SiBPF10 (Cm), element: P; the Bethe-Salpeter equation for an X-ray absorption spectrum (on r2SCAN's bands); Bethe–Salpeter P 1s photoabsorption cross section at the lowest-energy peak: 1.286 Mb